Calculated properties

a short-circuited TiN(111)/Hf0.5Zr0.5O2(001)/TiN(111) capacitor with a polar Pca2_1 film and Ti-terminated electrodes (8 cation planes (ordered alloy), rock-salt TiN under strain to fit the film, abrupt single-domain interfaces, polarization taken relative to cubic fluorite, Al for the metal of the electrode's first plane at the top interface, polarized away from the top interface) was studied in r²SCAN+rVV10 (remark: not checked against measurements; the film became distorted at an interface), where its out-of-plane polarization ratio P_mid-film/P_bulk equals 94 %.